First-principles data

formula & space group & case & theory & remark & result \\
\hline
V$_3$SiC & Cmcm, orthorhombic & - & DFT (PBEsol) & - & min. optical phonon freq. at Γ (imag. as negative) 158.2 cm^-1 \\
Zn$_3$Au$_3$Ca & P6$_3$/m, hexagonal & - & DFT (PBEsol) & doubtful & D(E) averaged from about 0.4 eV below to about 0.4 eV above E$_F$ 0.268 states/eV per atom \\
LaLiC$_2$O$_6$ & C2/c, monoclinic & - & M06-SX & - & calculated largest energy gap near the Fermi level 7.785 eV; calculated highest occupied to lowest unoccupied eigenvalue gap 7.785 eV \\
Ni$_5$Pt$_5$Fe$_2$ & C2/m, monoclinic & neutral Va$_{Pt}$ (next to 2 Fe, 7 Ni and 3 Pt), 36-atom cell, from the pure elements & SOGGA & doubtful: it includes the strain energy of another functional's geometry & formation energy 2.48 eV \\
HgSe & Pmmn & (100) surface, 6.5 Å film & DFT (PBEsol) & - & E$_{surf}$ 0.21 J/m^2 \\
ZrHf$_2$Mg (110) surface & P4mm, tetragonal & 10.9 Å film & SCAN+rVV10 & - & vacuum work function 3.90 eV \\
scheelite-type PrAsO$_4$ (001) surface & - & 11.5 Å film & PBEsol+SOC & - & E$_{surf}$ 0.73 J/m^2 \\
trirutile VTa$_2$O$_6$ & - & C$_{O}$ (site 1 of 2), 1 in 24 & DFT (PBEsol) & not the ground state & total magnetic moment per cell 10 μB; max. atomic spin moment m$_s$ 1.901 μB \\